Computed values

According to r2SCAN+rVV10 on rescaled rev-vdW-DF2 geometries, the carbon atom adsorbed on the Si termination of Mo3Si(110) (1.5 C atoms/nm², most stable site) (remark: the same calculation in rev-vdW-DF2 missed its lab check on pure metals) has an adsorption energy E_ads of C referenced to CH4(g) − 2 H2(g) (negative when exothermic) of 2.64 eV.